First-principles data

At the HSE06 on r2SCAN geometries level, an O atom (bonded to 1 Ga and 2 Zn; 2.74 Å from the defect) at an O vacancy holding two H (charge +2; as one H on metal and a hydroxyl; the missing O was bonded to 2 Ga and 1 Zn; nearest metals Ga at 1.8 Å, Ga at 1.9 Å, Zn at 2.5 Å, Zn at 3.9 Å and Ga at 3.9 Å) in a-InGaZnO4 (remark: such values missed their lab check; a learned potential made the glass) shows a C_Q (e²qQ/h) of ¹⁷O of 6.13 MHz.